DFT results

Formula; Functional; Calculated energy band gap [eV]; measured
chalcopyrite LiGaTe₂; G0W0 with spin-orbit coupling; 2.71; band gap = 2.31 eV (chalcopyrite)